Q: What does DFT-PBEsol give for MnGa2 in P4/mmm, tetragonal?
A: The density of states within about 0.2 eV of the Fermi level is 0.484 states/eV per atom, the mean Fermi velocity is 4.067 10⁵ m/s, the spin polarisation near the Fermi level is -4.57 % and the largest spin moment on one atom is 1.369 μB.

Task: estimate the DFT-PBEsol result for ScTe in P6_3/mmc, hexagonal ((0001) in-plane biaxial strain of +2%, no out-of-plane cell relaxation).
Answer: density of states within about 0.2 eV of the Fermi level 0.584 states/eV per atom, energy relative to the unstrained cell 8.467 meV/atom and mean in-plane stress, positive in tension 2.727 GPa

Task: estimate the N12 result for Ca2Ni6GaC in R-3m, rhombohedral.
Answer: density of states within about 0.2 eV of the Fermi level 0.363 states/eV per atom

Q: What does rVV10 give for Mn2Fe3Tl4 in P-3m1, trigonal (at 12 gigapascals)?
A: The density of states within about 0.2 eV of the Fermi level is 0.660 states/eV per atom, the spin polarisation near the Fermi level is -36.97 % and the largest spin moment on one atom is 3.144 μB.

Q: What does HSE12s give for Hf4InSn in Cmmm?
A: The density of states within about 0.2 eV of the Fermi level is 0.393 states/eV per atom.

Task: estimate the hybrid DFT (HSE06) result for MoPt2 in Immm.
Answer: density of states within about 0.2 eV of the Fermi level 0.485 states/eV per atom and mean Fermi velocity 6.499 10⁵ m/s

Task: estimate the hybrid DFT (HSE06) result for Hf2PdN in Cmcm, orthorhombic (+1% uniaxial deformation along [100]).
Answer: density of states within about 0.2 eV of the Fermi level 0.503 states/eV per atom, energy relative to the unstrained cell 0.900 meV/atom and uniaxial stress, positive in tension 2.378 GPa

Q: What does BEEF-vdW give for CuBi2O6 in C2, monoclinic?
A: The density of states within about 0.2 eV of the Fermi level is 0.541 states/eV per atom and the largest spin moment on one atom is 0.000 μB.